First-principles data

Formula, Case, Method, Stockholder (Hirshfeld) charge on Fe [e], Hirshfeld charge on the 2-butyne ligand [e], Minimum Hirshfeld fragment charge of one carbonyl ligand [e], Most positive Hirshfeld charge on a single CO ligand [e]
gaseous Fe(C2Me2)(CO)4, name: (2-butyne)tetracarbonyliron, ωB97X-D3(BJ), -0.05, 0.02, -0.03, 0.04